Computed values

ZrSi2 (Cmcm), antisite disorder, long-range order parameter 0.76, where 1 is ordered and 0 random
functional: DFT (PBEsol)
remark: the lattice partly rebuilt itself on relaxing
minimum interatomic distance r_min for Zr-Zr pairs: 2.71 Å
closest Zr···Si contact: 2.51 Å
minimum interatomic distance r_min for Si-Si pairs: 2.29 Å

diamond(100)-(2×1), with one H on each dimer atom, after replacing 4.0 H per nm² by F, reaction H(surface) + 1/2 F2(g) → F(surface) + 1/2 H2(g), 1.01 nm² cell
functional: r2SCAN+rVV10
remark: this method missed its lab check on metals
average reaction energy from zero to this coverage: -2.15 eV

bare RuAl(110), ordered monolayer of the phosphonic acid C10H6F17O3P (R-PO(OH)2 → RPO3H* + ½ H2, R = 1H,1H,2H,2H-perfluorodecyl), 3.19 molecules per nm², 2 per cell
functional: rev-vdW-DF2
remark: this kind of calculation missed its lab check; r2SCAN+rVV10's magnetism here may be an artefact; such tilts were far too large
avg. tail tilt vs. surface normal: 37.5 degrees

a-SiOCN (11 at.% H, Si40O40N18C10H14 supercell), reaction Si-O + CH3OH → Si-OCH3 + H-O of one molecule with one Si-O bond, at one 1.62 Å bond picked as typical, with the attacked Si bonded to 2 O and 2 N, and the leaving O to 2 Si at an angle of 130° to the bond
functional: PBE0-D3(BJ) on r2SCAN+rVV10 geometries
remark: not checked against measurements; the glass is a bond-switching model
insertion energy of the intact molecule from the gas phase to a site beside the bond in the empty glass: -0.18 eV

TiSi2 (Cmcm), W migration by the vacancy mechanism, on Ti's site, paired with a vacancy of Ti, axes a < c < b
functional: optB86b-vdW on r2SCAN geometries
remark: not checked against measurements; an upper bound; activation energies built on it missed their lab check
Em along [100]: 5.28 eV
upper-bound migration barrier for diffusion in the (010) plane: 5.38 eV
upper bound on the migration barrier for three-dimensional diffusion: 6.80 eV
maximum saddle-point energy of the dopant-moving jumps, with the lowest dopant–vacancy pair as zero: 4.27 eV

hydroxylated monoclinic ZrO2(-111), with 4.5 bridging OH per nm², surface Zr atom (bonded to 6 O, and to N of the adsorbate; 1.2 Å below the adsorbate-free surface's top heavy atom) beside the adsorbed product of the step O-Zr(C5H5)(NMe2)2* → O-Zr(C5H5)(NMeCH2)* + HNMe2 (earlier: ZrCp(NMe2)3 binds at O-H and loses NMe2 as HNMe2), coverage 0.75 per nm²
functional: r2SCAN on r2SCAN+rVV10 geometries
remark: the product may have lower forms
ground-state QTAIM charge of Zr: 2.65 e

amorphous In-Ga-Zn oxide (In:Ga:Zn = 3:2:1), O atom (bonded to 3 In; 3.71 Å from the defect) at an O vacancy (charge 0; the missing O was bonded to 2 In, 1 Ga and 1 Zn; nearest metals Zn at 1.5 Å, Ga at 1.7 Å, In at 2.2 Å, In at 2.7 Å and In at 3.2 Å)
functional: DFT (r2SCAN)
remark: such values missed their lab check; a learned potential made the glass
C_Q(¹⁷O): 5.10 MHz
EFG tensor asymmetry: 0.45

quartz-type GeO2, hafnium replacing germanium paired with an oxygen-site vacancy (Hf_Ge–V_O), charge +1, spin 1/2, about C1 symmetry
functional: r2SCAN on HSE06 geometries
remark: this charge is never the stable one
total germanium spin population: 0.63 electrons
total hafnium spin population: 0.00 electrons
total oxygen spin population: 0.37 electrons

CaMgSi2O6 (amorphous), reaction Si-O + HF → Si-F + H-O of one molecule with one Si-O bond, mean over 2 typical bonds
functional: r2SCAN+rVV10
remark: barely checked against measurements; a learned potential made the glass; probably about 0.2 eV too low, to judge by coupled cluster on molecules; the search is unsure in glasses with a metal; many such bonds gave no path; the molecule may have easier ways to react; includes the molecule's move from another atom, where it may react more easily
ΔE‡ relative to the molecule's lowest minimum beside the bond: 1.51 eV

the gas-phase dissociative ionization e⁻ + GaMe(Me-amd) → GaMe + Me-amd⁺ (rearranged) + 2 e⁻, Me-amd: N,N'-dimethylacetamidinato
functional: CCSD(T)//ωB97X-D3(BJ)
remark: not checked against measurements
thermochemical onset at 0 K: 10.56 eV

clean (0001) surface of cobalt, O atom (in C5MoO5; bonded to C, and to Co of the surface; one of 2 alike) of the adsorbed product of the step Mo(CO)6 → Mo(CO)5* + CO*, coverage 1.19 per nm²
functional: RPBE ΔSCF on r2SCAN+rVV10 geometries
remark: its lab check passed, but had no case like this; the product may have lower forms
O 1s core-level binding energy relative to EF (calibrated against one experimental peak): 530.93 eV

reaction cyclo[C(CH2)CCHCHCH]* → cyclo[C(CH)CCHCHCH]* + H* on Si-terminated PtSi(011) (axes b < a < c) precovered with 15.8 Si per nm², 1.58 nm² cell
functional: rev-vdW-DF2
remark: this method missed its lab check on clean surfaces' barriers; the surface itself rearranges; the layer rearranges into a lower form than its reference; an adsorbed state may be short-lived; the layer rearranges into a higher form than its reference, and a lower one may exist; the search may have missed a lower arrangement of the layer
reverse activation barrier from the separately adsorbed products: 1.07 eV